Computed values

- the reaction Ni(iPr-amd)2* → Ni(CH3CH(CH3)NC(CH3)NC(CH3)CH3)(iPr-amd)* + H* on Al/Ni-terminated NiAl(110) precovered with 4.9 C2H5 per nm², 1.64 nm² cell, iPr-amd: N,N'-diisopropylacetamidinate: RPBE//rev-vdW-DF2 (remark: the barrier may be too high, as the path starts above the reactants' lowest state) E$_{TS}$ relative to the gas-phase reactant 3.22 eV
- reaction Rh(acac)(cod)* → Rh(cod)* + acac* on Rh(211) precovered with 7.9 O per nm², 1.78 nm² cell, acac: acetylacetonate, cod: 1,5-cyclooctadiene: r2SCAN+rVV10//rev-vdW-DF2 (remark: the same calculation in rev-vdW-DF2 missed its lab check on clean surfaces' barriers; any barrier to entering the layer is left out; only an estimate, as no saddle converged; the slab's lower magnetic state isn't used) E$_{TS}$ relative to the gas-phase reactant -1.59 eV